[PBE] ordered In0.5Ga0.5P (space group P3m1), (11-20) surface plane, 6.1 Å film: ionization energy = 5.5 eV
[PBEsol] CrCo (space group P4/mmm): density of states within about 0.2 eV of the Fermi level = 0.800 states/eV per atom, mean Fermi velocity = 4.013 10⁵ m/s
[PBE] tetragonal Si2W (space group I4/mmm), (001) surface plane, 7.9 Å film: density of states within about 0.2 eV of the Fermi level = 0.618 states/eV per atom
[HSE06@PBE] Ta2O5 (space group Pbam): theoretical band gap = 4.8 eV; vs experimental value: Ta2O5 (phase not stated): band gap 4.2 eV (300 K)
[PBE] Al5Ga2 (space group R-3m), neutral Ga vacancy defect, 28-atom cell, Ga-rich: formation energy = 0.4 eV
[PBEsol] C2VZr (space group P4/mmm): density of states within about 0.2 eV of the Fermi level = 0.470 states/eV per atom, mean Fermi velocity = 4.070 10⁵ m/s
[PBEsol] NiPdSi2 (space group Pmn21), neutral Si antisite on the Pd site, 32-atom cell: mean outward shift of the defect site's first shell of neighbours = -0.014 Å, largest shift of a host atom = 0.124 Å
[r2SCAN] Al2K2O6Zr (space group R-3m) (remark: doubtful): hole mass (harmonic mean over directions) = 1.771 m_e
[SCAN] ordered Zr0.25Hf0.75O2 (space group Pmmm), neutral O vacancy defect (site 1 of 4), 24-atom cell, from the pure elements (remark: doubtful: it includes the strain energy of another functional's geometry): formation energy = 7.4 eV
[r2SCAN] hexagonal close-packed Tc, (10-10) surface plane, 7.1 Å film: density of states within about 0.2 eV of the Fermi level = 1.065 states/eV per atom
[PBE] GaInO3 (space group P1): theoretical widest gap near the Fermi level = 1.048 eV, theoretical gap between filled and empty levels = 1.048 eV; vs experimental value: GaInO3 (β-Ga2O3 type, C2/m): band gap 3.3 eV (approximate)
[r2SCAN] C2O6Si (space group C222) (remark: doubtful): hole mass (harmonic mean over directions) = 2.401 m_e
[rev-vdW-DF2] tungstenite (S2W) (space group P63/mmc), 2D form, 2 layers: cleavage energy = 0.4 J/m²
[LDA] ordered Ga0.5Al0.5N (space group P3m1), (11-20) surface plane, 4.7 Å film: electron affinity = 4.2 eV
[PBE] FeB-type SiTi (space group Pnma), (001) surface plane, 7.5 Å film: density of states within about 0.2 eV of the Fermi level = 1.077 states/eV per atom
[PBE0] KI (space group Fm-3m), neutral O interstitial, 32-atom cell: theoretical widest gap near the Fermi level = 4.750 eV, theoretical gap between filled and empty levels = 4.750 eV; vs experimental value: undoped KI (Fm-3m): band gap 6.3 eV
[r2SCAN+D3(BJ)] Al3Cu (space group P4/mmm): density of states within about 0.4 eV of the Fermi level = 0.324 states/eV per atom
[PET-MAD-S 1.6 (machine-learned potential)] Al3As3GaSb (space group Pm): formation energy = -0.5 eV per atom
[LDA] ordered Ge1.5Si1.5N4 (space group P-6), neutral native Ge interstitial, 28-atom cell, from the pure elements (remark: doubtful: it includes the strain energy of another functional's geometry): formation energy = 5.0 eV
[PBE] body-centered cubic W, neutral O in an interstitial position, 32-atom cell: density of states within about 0.4 eV of the Fermi level = 0.484 states/eV per atom
[PBEsol] Al4CuW (space group Cmme), (110) surface plane, 9.0 Å film: work function = 4.3 eV
[PBEsol] IrCoAl2, (110) film, about 8 Å thick, with Ag for the outermost Al: magnetic moment = 0.2 μB per atom
[PBEsol] Li2CdPb (space group Fm-3m), Mg substituting for Cd, 1 in 8 (remark: doubtful): density of states within about 0.4 eV of the Fermi level = 0.275 states/eV per atom
[AM05] LiS6Ti3 (space group P-3m1), neutral Li antisite on the Ti site (site 2 of 2), 30-atom cell, from the pure elements (remark: doubtful: it includes the strain energy of another functional's geometry): formation energy = 2.9 eV